Compound & Functional & Remark & Atomic adsorption energy with respect to the isolated atom (negative means binding) [eV] \\
\hline
a single Au adatom on monolayer WSe2 under 3% of biaxial tension & DFT (PBEsol) & the same calculation in r2SCAN+rVV10 missed its lab check on metal adatoms & -1.039 \\
one aluminum atom adsorbed on the bare (0001) face of β-phase Si3N4 & DFT (PBEsol) & the same calculation in r2SCAN+rVV10 missed its lab check on metal adatoms; it lies within the top layers, so is no ordinary adatom; the program warned about an electronic state; the surface is metastable, as it has a lower form & -4.875 \\
Cr monomer on Re(0001) & RPBE & the same calculation in r2SCAN+rVV10 missed its lab check on metal adatoms; functionals disagree on its spin & -2.619 \\
single B atom adsorbed on monolayer 1T-HfS2 & r²SCAN+rVV10 & not checked against measurements; may depend on the cell and k-mesh & -3.047 \\
Zn adatom/4H-SiC(0001):H (one H on each outermost Si) & HSE06+D3(BJ)//r²SCAN+rVV10 & the same calculation in r2SCAN+rVV10 missed its lab check on metal adatoms & -0.236 \\
a single F adatom on Zn(0001) & DFT (PBEsol) & not checked against measurements & -4.366 \\
Au monomer on Ta(100) & r²SCAN+rVV10 & this method missed its lab check on metal adatoms & -4.775 \\
Na adatom on bare AlN(10-10) & rev-vdW-DF2 & the same calculation in r2SCAN+rVV10 missed its lab check on metal adatoms & -1.309 \\